Calculated properties

We ran r2SCAN on Na2Cd3F8 in R-3m and found that its shear modulus is 13 GPa and its Young's modulus of elasticity is 34 GPa.
We ran r2SCAN on triclinic Mo9Ni7P6 in P-1 and found that its shear modulus is 86 GPa and its Young's modulus of elasticity is 232 GPa.
When cubic Be3Te4Zn in P-43m is calculated with r2SCAN, the shear modulus is 37 GPa and the Young's modulus of elasticity is 90 GPa.
We ran r2SCAN on hexagonal Al3FeTm2 in P63/mmc and found that its shear modulus is 65 GPa and its Young's modulus of elasticity is 156 GPa.